DFT results

According to r²SCAN+rVV10, polar orthorhombic ZrO2 (space group Pca2_1) with 6.25% of the cations replaced by Y and 3.12% by W (no applied stress, one SQS realization with cell contents Zr29Y2WO64) has a mean q_B(Y) of 2.25 e, a mean q_B(Zr) of 2.69 e, a mean q_B(W) of 3.14 e and a mean q_B(O) of -1.34 e.